{"compound": "Mo", "space_group": "Im-3m", "system": "randomly placed Ar atoms on Mo sites, 3.0 per 100 lattice sites, atoms at rest, averaged over directions", "method": "r²SCAN + Kubo-Greenwood on PBEsol geometries", "residual electrical resistivity [μΩ·cm]": 27.3, "residual electrical resistivity normalized by defect concentration [μΩ cm per % of sites]": 9.1}